Simulation summary

Compound; Case; Method; Atomic spin population (Voronoi partitioning) [electrons]
4H-SiC; O interstitial paired with a Be dopant on a Si site, 4H polytype, charge -1, spin 1/2, on the quasi-cubic site of Si, about Cs symmetry, nucleus: Si with 1 O at 1.67 Å and 3 C at 1.83 to 1.87 Å, 2.49 Å from the atom with the most spin; PBEsol on HSE06 geometries; 0.017